Computed values

According to r²SCAN+rVV10//rev-vdW-DF2, AlCl/Ir(111) (remark: the same calculation in rev-vdW-DF2 missed its lab check) has an E_ad (negative = bound) of -4.18 eV and an E_form (ref. Al(s), HCl(g), H2(g)) of -3.42 eV.